La4AgIn (P4/mmm), (110) face, 11.1 Å film by DFT-LDA (remark: doubtful: it includes the strain energy of another functional's geometry) -> surface formation energy 0.85 J m⁻²
Nb4CoAs (P4/mcc), (101) face, 7.8 Å film by r²SCAN -> surface formation energy 2.19 J m⁻²